Within DFT (PBEsol), the band of the bend of OH bonded to Si (the higher in wavenumber of 2 such; one mode per cell) at the reacting site after the step O-H* + SiMe3(OEt) → O-SiMe2(OEt)* + CH4 on OH-terminated α-cristobalite SiO$_{2}$(101) with 4.9 single Si-OH groups per nm² (1.6 nm² per periodic cell) (remark: such values missed their lab check in r2SCAN+rVV10; the product may have lower forms) is found to have a harmonic wavenumber of 1067 cm-1.